Computed values

formula; symmetry; case; method; result
CuNiV6; No. 200; -; PBE; "D_calc 6.902 g/cm³; average nearest-neighbor distance ⟨d_NN⟩ 2.392 Å; lattice parameter a 4.687 Å; avg. NN distance at the Cu site (12 neighbors) 2.626 Å"
ordered Al1.5Ga0.5O3; No. 148; +2% biaxial strain in the (0001) plane, other dimensions held; PBEsol; CBM effective mass 0.35 m_e
GeSc2SeTe3; No. 44; at 1.5 GPa; r²SCAN; "largest Se–ligand distance in the first coordination shell 2.882 Å; volumetric strain -3.123 %"
AlAs2B; No. 38; -; rVV10; mean atomic volume 23.0 A^3/atom
FeO6Pb2Ta; No. 123; +1% biaxial strain in the (100) plane; PBE; net spin moment 0.42 μ_B/atom
Co12MoNb3; No. 123; -; PBE; mean atomic volume 11.8 A^3/atom
HfMoSe3Te; P3m1; +2% biaxial strain in the (0001) plane; rev-vdW-DF2; mean atomic volume 24.2 A^3/atom
BiMg2Rb2Sb; No. 99; -; PBE+D3(BJ); theoretical minimum direct band gap 0.707 eV